Simulation summary

Formula & Symmetry & Case & Functional & Remark & Computed band gap E$_g$ [eV] & experiment \\
\hline
InAlO3 & R3c & on the lattice of BiAlO3 & DFT-PBEsol & - & 1.91 & - \\
CuPt-ordered In$_{0.5}$Ga$_{0.5}$As & R3m & - & DFT-r2SCAN & doubtful: the gap is so narrow that the bands may be crossed or inverted & 0.11 & In0.5Ga0.5As (alloy, F-43m): band gap = 0.81 eV \\
silicon disulfide & C2 & - & PBE+D3 & - & 2.05 & - \\
Ag3 Br1 Cl2 & P$\bar{6}$m2 & - & DFT-HSE06 & - & 2.06 & - \\
Li4MgZnSiGeO8 & Pm & - & DFT-HSE06 & - & 5.73 & - \\
Al1 C4 Si1 Ti6 & P$\bar{6}$m2 & - & r2SCAN+rVV10 & - & 0.00 & - \\
LaLiH2F2 & R3m & at 8 GPa & DFT-PBEsol & - & 2.53 & - \\
As1 Be1 Li1 & P4/nmm & +2% [100] uniaxial strain & GW (G0W0 from PBE) & - & 1.48 & - \\
Ag1 Br5 Li4 & I4/mmm & at p = 0.5 GPa & B3LYP & - & 3.34 & - \\
Ge1 Si1 W1 & I4mm & at p = 12 GPa & DFT-r2SCAN & - & 0.00 & - \\
Mo1 O6 Sr2 Ti1 & I4/m & biaxial ε$_∥$ = -1%, (110) plane & DFT-HSE06 & - & 0.00 & - \\
Al5 Cu1 Mo1 W1 & P4/mmm & biaxial ε$_∥$ = -1.6%, (001) plane & DFT (LDA) & - & 0.00 & - \\
ordered Sn$_{0.125}$Si$_{0.375}$Ge$_{0.5}$ & Cm & (001) plane strained biaxially by +1.6%, remaining dimensions unchanged & DFT-PBE & - & 0.00 & - \\
Ge1 O6 Sc2 Ti1 & R3 & biaxial ε$_∥$ = +1%, (0001) plane & DFT (LDA) & - & 1.68 & - \\
Ta4NbC5 & C2/m & - & DFT-PBEsol & - & 0.00 & - \\
Ag1 Pd1 & P$\bar{6}$m2 & - & DFT-PBE & - & 0.00 & - \\